Calculated properties

[HSE06 + one-dimensional multiphonon theory] baddeleyite-type HfO₂, Sc substituting for Hf, spin state with total moment 2 μB for defect charge +1 and 1 μB for defect charge 0 (remark: the same atoms are lower as another defect; the host also self-traps holes; from an extrapolated curve; such values missed their lab check badly, and real capture can be far faster): σp (direct multiphonon, 300 K, q = 0) = 8.1e-17 cm², σp (direct multiphonon, 150 K, q = 0) = 6.4e-18 cm², σp (direct multiphonon, 450 K, q = 0) = 2.6e-16 cm², hole capture coefficient Cp at 300 K by direct multiphonon capture, initial charge state 0 = 5.4e-10 cm³/s, activation energy of the hole capture cross section near 300 K for charge state 0 = 0.09 eV
[DD-r2SCAN + one-dimensional multiphonon theory with HSE06 coupling] α-quartz SiO₂, Cr substituting for Si, μ_tot(q = -1) = 3 μB, μ_tot(q = -2) = 4 μB, q = -2 in a metastable atomic configuration (remark: other routes probably dominate; the repulsion is overstated; such values missed their lab check badly, and real capture can be far faster): direct MPE electron capture cross section at 300 K (initial charge -1) = 2.1e-23 cm²
[HISS + one-dimensional multiphonon theory with HSE06 coupling] BN [F-43m], O on N's site, net spin 1 μB at charge 0 and 0 μB at charge -1 (remark: one charge is never the lowest (negative U); such values missed their lab check badly, and real capture can be far faster): direct MPE electron capture cross section at 300 K (initial charge 0) = 3e-17 cm²
[HISS + one-dimensional multiphonon theory with HSE06 coupling] wurtzite GaN [P63mc], Sn on Ga's site next to a vacancy of Ga, net spin 2 μB at charge 0 and 1 μB at charge -1 (remark: from an extrapolated curve; other routes probably dominate; such values missed their lab check badly, and real capture can be far faster): direct MPE electron capture cross section at 300 K (initial charge 0) = 7.3e-24 cm², σp (direct multiphonon, 300 K, q = -1) = 1.6e-19 cm²
[HISS + one-dimensional multiphonon theory with HSE06 coupling] diamond-cubic Ge [Fd-3m], Pt on Ge's site, net spin 1 μB at charge -1 and 0 μB at charge -2 (remark: the spin is unsure; the carrier changes its orbital on the way; from an extrapolated curve; other routes probably dominate; such values missed their lab check badly, and real capture can be far faster): σp (direct multiphonon, 300 K, q = -2) = 1.1e-22 cm²
[r2SCAN + one-dimensional multiphonon theory with HSE06 coupling] monoclinic InGaZnO₄ [No. 10], S substituting for O, cations ordered, O site, first shell of 2 Ga + 2 Zn with mean distance 2.03 Å, m_tot = 1 μB at q = +1 and 0 μB at q = 0, metastable (not lowest-energy) state at q = 0 (remark: one charge is never the lowest (negative U); other routes probably dominate; depends on where the coupling is taken; such values missed their lab check badly, and real capture can be far faster): direct MPE electron capture cross section at 300 K (initial charge +1) = 1.8e-19 cm²
[HSE06 + one-dimensional multiphonon theory] 4H-SiC, S substituting for Si, at the k site of Si, total magnetic moment 0 μ_B for q = +2 and 1 μ_B for q = +1 (remark: the same atoms are lower as another defect; the carrier changes its orbital on the way; such values missed their lab check badly, and real capture can be far faster): σp (direct multiphonon, 300 K, q = +1) = 2.4e-20 cm², σp (direct multiphonon, 150 K, q = +1) = 1.8e-21 cm², σp (direct multiphonon, 450 K, q = +1) = 1.3e-19 cm², hole capture coefficient Cp at 300 K by direct multiphonon capture, initial charge state +1 = 2.2e-13 cm³/s, activation energy of the hole capture cross section near 300 K for charge state +1 = 0.10 eV
[HSE06 + one-dimensional multiphonon theory] zinc-blende Si₀.₅Ge₀.₅, Rh substituting for Si, chemically ordered alloy, total spin moment of 0 μ_B in the +1 charge state and 1 μ_B in the 0 charge state (remark: the same atoms are lower as another defect; from an extrapolated curve; other routes probably dominate; such values missed their lab check badly, and real capture can be far faster): direct MPE electron capture cross section at 300 K (initial charge +1) = 4.2e-21 cm², direct MPE electron capture cross section at 150 K (initial charge +1) = 1.5e-24 cm², direct MPE electron capture cross section at 450 K (initial charge +1) = 1.9e-19 cm², Cn (300 K, direct multiphonon capture, defect charge q = +1 before capture) = 8.5e-14 cm³/s, thermal activation energy of σn near 300 K, electron capture at q = +1 = 0.27 eV, σp (direct multiphonon, 300 K, q = 0) = 1.9e-17 cm²
[HISS + one-dimensional multiphonon theory with HSE06 coupling] wurtzite AlN [P63mc], vacancy of Al, net spin 3 μB at charge 0 and 2 μB at charge -1 (remark: from an extrapolated curve; other routes probably dominate; such values missed their lab check badly, and real capture can be far faster): σp (direct multiphonon, 300 K, q = -1) = 2.2e-20 cm²
[r2SCAN + one-dimensional multiphonon theory with HSE06 coupling] β-Si₃N₄, Y substituting for Si, μ_tot(q = -2) = 1 μB, μ_tot(q = -3) = 0 μB, q = -2 in a metastable atomic configuration (remark: one charge is never the lowest (negative U); the repulsion is overstated; such values missed their lab check badly, and real capture can be far faster): direct MPE electron capture cross section at 300 K (initial charge -2) = 1.1e-23 cm²
[HSE06 + one-dimensional multiphonon theory] Si, Te–vacancy pair, spin state with total moment 1 μB for defect charge +1 and 2 μB for defect charge 0 (remark: the spin is unsure; the carrier changes its orbital on the way; from an extrapolated curve; such values missed their lab check badly, and real capture can be far faster): σp (direct multiphonon, 300 K, q = 0) = 9.6e-16 cm², σp (direct multiphonon, 150 K, q = 0) = 1.2e-16 cm², σp (direct multiphonon, 450 K, q = 0) = 2.3e-15 cm², hole capture coefficient Cp at 300 K by direct multiphonon capture, initial charge state 0 = 1.5e-08 cm³/s, activation energy of the hole capture cross section near 300 K for charge state 0 = 0.07 eV
[DD-r2SCAN + one-dimensional multiphonon theory with HSE06 coupling] baddeleyite (ZrO₂), Rh substituting for Zr, spin state with total moment 3 μB for defect charge +2 and 2 μB for defect charge +1 (remark: the same atoms are lower as another defect; the carrier changes its orbital on the way; the host also self-traps holes; from an extrapolated curve; other routes probably dominate; such values missed their lab check badly, and real capture can be far faster): σp (direct multiphonon, 300 K, q = +1) = 7e-20 cm²
[r2SCAN + one-dimensional multiphonon theory with HSE06 coupling] tetragonal HfSiO₄ [No. 141], vacant Hf site, spin state with total moment 1 μB for defect charge -1 and 0 μB for defect charge -2 (remark: one charge is never the lowest (negative U); from an extrapolated curve; near or past the s-wave limit, so it only shows fast capture; such values missed their lab check badly, and real capture can be far faster): σp (direct multiphonon, 300 K, q = -2) = 4.8e-13 cm²
[DD-r2SCAN + one-dimensional multiphonon theory with HSE06 coupling] alpha-Al₂O₃, Cr substituting for Al, spin state with total moment 3 μB for defect charge 0 and 4 μB for defect charge -1 (remark: from an extrapolated curve; such values missed their lab check badly, and real capture can be far faster): direct MPE electron capture cross section at 300 K (initial charge 0) = 1.7e-18 cm²
[DD-r2SCAN + one-dimensional multiphonon theory with HSE06 coupling] monoclinic ordered Hf₀.₅Zr₀.₅O₂ [No. 7], Pt substituting for Hf, μ_tot(q = -1) = 1 μB, μ_tot(q = -2) = 0 μB, q = -2 in a metastable atomic configuration (remark: one vibration describes it poorly; the host also self-traps holes; other routes probably dominate; depends on where the coupling is taken; such values missed their lab check badly, and real capture can be far faster): σp (direct multiphonon, 300 K, q = -2) = 2.6e-24 cm²
[r2SCAN + one-dimensional multiphonon theory with HSE06 coupling] MgO, P substituting for O, spin state with total moment 1 μB for defect charge 0 and 0 μB for defect charge -1 (remark: the carrier changes its orbital on the way; from an extrapolated curve; other routes probably dominate; such values missed their lab check badly, and real capture can be far faster): σp (direct multiphonon, 300 K, q = -1) = 1.9e-18 cm²
[HISS + one-dimensional multiphonon theory with HSE06 coupling] C [Fd-3m], Ru on C's site, net spin 1 μB at charge +1 and 0 μB at charge 0 (remark: from an extrapolated curve; other routes probably dominate; such values missed their lab check badly, and real capture can be far faster): σp (direct multiphonon, 300 K, q = 0) = 2.7e-22 cm²